Calculated properties

A C atom (bonded to H and 2 C, and to Ru of the surface; one of 6 alike) of intact adsorbed benzene on Ru(0001) slab with an ordered (2×2) overlayer of O adatoms in threefold hcp positions (¼ monolayer) (θ = 0.99 nm⁻²) was studied in RPBE ΔSCF on r²SCAN+rVV10 geometries (remark: not checked against measurements), where its core-level C 1s binding-energy shift (relative to C bonded to H and 2 C in gaseous C6H6, after adding the adsorbate-free surface's work function) equals -1.04 eV.
Within PBEsol ΔSCF on r²SCAN+rVV10 geometries, a C atom (bonded to F and 2 C, and to Mo of the surface) of intact adsorbed hexafluorobutadiene on clean Mo(110) surface (θ = 0.89 nm⁻²) (remark: not checked against measurements; at best metastable, as a reacted form is lower) is found to have a core-level C 1s binding-energy shift (relative to C bonded to 2 C and F in gaseous C4F6, after adding the adsorbate-free surface's work function) of -3.26 eV.